Formula	Space group	System	Method	Result
Mg₃Si₂GeP₆	C2, No. 5	-	SevenNet-l3i5 (machine-learned potential)	shear modulus (Hill average) 22.95 GPa; Young's modulus (Hill average) 61.75 GPa; Poisson's ratio (Hill average) 0.346; longitudinal speed of sound in a polycrystal 6.276 km/s; transverse speed of sound in a polycrystal 3.049 km/s; elastic Debye temperature 365.5 K
Cd₂SSe	-	nanosheet	PET-OMat-S (machine-learned potential)	formation energy -0.40 eV/atom